Computed values

Q: What does DFT-PBEsol give for sodium replacing vanadium (Na_{V}) in L10 IrV in P4/mmm, #123 (1 out of 16) (remark: doubtful: the average over energy may be far from the value at the Fermi level itself, and can even change the other way)?
A: The density of states within about 0.4 eV of the Fermi energy is 1.058 states/eV per atom.